trigonal CaLaBeAl3Si4 (P3m1) by r²SCAN -> density 3.04 g/cm³, energy above competing phases 87 meV/atom, cohesive energy 4.25 eV/atom, states at Fermi level 0.18 per eV per atom
tetragonal NdPaO4 (I4_1/amd) by r²SCANh (remark: 4f levels left out) -> calculated band gap 4.08 eV